Calculated properties

RPBE predicts that the V_Sc-H_i associate in scandium trialuminide (Al3Sc) (Pm-3m, No. 221) (in a hole beside the vacant site) (remark: not checked against measurements) has a formation energy above that of the most favorable H site, at the Al-rich extreme where the formation energy of a native defect falls to zero of 0.00 eV, a formation energy above that of the most favorable H site, at the Sc-rich extreme where the formation energy of a native defect falls to zero of 2.11 eV and a relative formation energy of H (most stable site = 0) at chemical potentials midway between the two limits of 0.99 eV.